Simulation summary

Q: What does DFT-r2SCAN give for a Ga atom (bonded to 4 O at 1.82 to 1.91 Å) in a-InGaZnO$_{4}$ cooled at a rate of 270 × 10¹² K/s (defect-free, melt-quenched sample 8) (remark: such values missed their lab check; a learned potential made the glass)?
A: The ⁷¹Ga NMR quadrupolar coupling parameter C_Q is -20.1 MHz and the η$_{Q}$ is 0.73.